Calculated properties

T-phase (P42/nmc) HfO2 (001) film with 3 layers of metal ions and vacuum on both sides, hkl relative to a 3.6 Å × 3.6 Å × 5.2 Å cell, unpassivated, symmetry enforced by one-shot HSE06 on r²SCAN+rVV10 orbitals and geometries (remark: not checked against measurements) → energy of the parent bulk crystal relative to the bulk monoclinic (P21/c) phase 155.5 meV per cation